* clean (1-102) facet of α-phase Al2O3, ordered monolayer of the alcohol C18H38O (R-OH → RO* + H*, R = octadecyl, H* on a surface anion): rev-vdW-DF2 (remark: not checked against measurements; a small difference, which magnifies errors) grafting energy per additional molecule between grafting densities of 2.74 and 4.11 nm⁻² (negative = favourable) -3.6 eV